DFT results

amorphous InGaZnO4 (cooled at 3 K/ps), O atom (neighbours Ga at 1.89 Å (which has 5 O), In at 2.17 Å (6 O), In at 2.24 Å (6 O), In at 2.36 Å (6 O)), defect-free, quenched sample 4, 1 eV broadening, energy scale calibrated to ZnO's measured peak by r2SCAN with a full core hole (remark: not checked against measurements; a learned potential made the glass) => O K-edge absorption cross section at the 1st of 2 peaks 1.00 Mb, oxygen K-edge photoabsorption cross section at peak 2 of 2 0.96 Mb